Computed values

At the LAK ΔSCF on r2SCAN geometries level, a Zn atom (with a share of the trapped electrons; neighbours O at 1.96, 2.01 and 2.16 Å; nearest metal Ga at 2.61 Å; 1.9 Å from the defect) at an O vacancy holding one H (charge -1; as H on metal; the missing O was bonded to 1 Ga and 3 Zn; nearest metals Ga at 1.7 Å, Zn at 1.9 Å, Zn at 2.1 Å, Zn at 2.3 Å and Ga at 3.5 Å) in amorphous GaZnO_x (Ga/Zn = 1/2) (remark: not checked against measurements; a learned potential made the glass; metals trap two of the electrons, and in HSE06 such forms are almost never as stable as charge +1; without the cell's charged background, about 0.2 eV higher per unit of positive charge) shows a core-level Zn 2p binding-energy shift (relative to its element's mean in the defect-free film) of -0.12 eV.

According to r2SCAN ΔSCF, a Zn atom (neighbours O at 1.92, 1.96 and 1.97 Å; H at 1.64 Å; nearest metal Zn at 2.71 Å; 1.64 Å from the defect) at interstitial H (charge -1; as H on metal; nearest metals Zn at 1.6 Å, In at 1.9 Å, Zn at 2.2 Å, In at 3.2 Å and In at 3.2 Å) in amorphous InZnO_x (In/Zn = 1/1) (remark: not checked against measurements; a learned potential made the glass; usually not the lowest form at this charge; without the cell's charged background, about 0.2 eV higher per unit of positive charge) has a core-level Zn 2p binding-energy shift (relative to its element's mean in the defect-free film) of 0.09 eV.